Simulation summary

optB88-vdW//rev-vdW-DF2 gives dissociation of adsorbed AlH(CH3)2Cl into AlH(CH3)2* and Cl* on Al-terminated RuAl(100) (remark: the same calculation in rev-vdW-DF2 missed its lab check) an activation energy from the adsorbed reactant of 0.08 eV.
optB88-vdW//rev-vdW-DF2 gives Ru(CO)2(ads) → Ru(CO)(ads) + CO(ads) on Ru(10-15) (remark: the same calculation in rev-vdW-DF2 missed its lab check) an activation energy from the adsorbed reactant of 0.02 eV.
optB88-vdW//rev-vdW-DF2 predicts that the decomposition of surface-bound CH2OH to surface-bound CHOH and hydrogen adatom on Mo(110) (remark: the same calculation in rev-vdW-DF2 missed its lab check) has an activation energy from the adsorbed reactant of 0.66 eV.
RPBE//rev-vdW-DF2 gives the reaction Al(CH2CHCH2)(N(CH3)2)2* → Al(N(CH3)2)2* + CH2CHCH2* on Al/Co-terminated CoAl(110) (remark: the program warned about an electronic state) an activation energy from the adsorbed reactant of 0.47 eV.
rev-vdW-DF2 gives the elementary step IrF* → Ir* + F* on Ir(111) in the presence of 3.9 preadsorbed C* per nm² (in-plane cell area 1.03 nm²) (remark: this method missed its lab check on clean surfaces' barriers; the saddle has no imaginary mode on a rigid slab; the layer rearranges into a higher form than its reference, and a lower one may exist; the search may have missed a lower arrangement of the layer) an activation energy from the adsorbed reactant of 1.71 eV, an E_a of the reverse step, with the products adsorbed apart as the reference of 0.35 eV and a ΔΔE_TS (covered − clean, each vs. gas phase) of 0.28 eV.
optB88-vdW//rev-vdW-DF2 predicts that the reaction TiNBr* → TiBr* + N* on N/Ti-terminated TiN(100) (remark: the same calculation in rev-vdW-DF2 missed its lab check; the saddle has no imaginary mode on a rigid slab) has an activation energy from the adsorbed reactant of 3.19 eV.
rev-vdW-DF2 gives the reaction W(CO)* → W* + CO* on Si-terminated tetragonal WSi2(112) (remark: this method missed its lab check; the top lies below the separated reactants or products) an activation energy from the adsorbed reactant of 1.24 eV.
rev-vdW-DF2 gives dissociation of adsorbed SiI2OH into SiIOH* and I* on Si-terminated Mo3Si(110) (remark: this method missed its lab check) an activation energy from the adsorbed reactant of 0.17 eV.
r²SCAN+rVV10//rev-vdW-DF2 gives the reaction CH* → C* + H* on Si-terminated MnP-type RhSi(011) (axes b < a < c) (remark: the same calculation in rev-vdW-DF2 missed its lab check) an activation energy from the adsorbed reactant of 1.54 eV.
r²SCAN+rVV10//rev-vdW-DF2 predicts that the reaction SiHI* → SiI* + H* on Si-terminated tetragonal MoSi2(112) (remark: the same calculation in rev-vdW-DF2 missed its lab check; the surface itself rearranges) has an activation energy from the adsorbed reactant of 0.64 eV.
RPBE//rev-vdW-DF2 gives dissociation of adsorbed SiHCl2 into SiHCl* and Cl* on Si-terminated CoSi2(111) an activation energy from the adsorbed reactant of 0.24 eV.
optB88-vdW//rev-vdW-DF2 gives the reaction MoCpN* → MoN* + (Cp)* on Mo/N-terminated β-Mo2N(001) (remark: the same calculation in rev-vdW-DF2 missed its lab check; DFT didn't follow the whole path) an activation energy from the adsorbed reactant of 0.90 eV.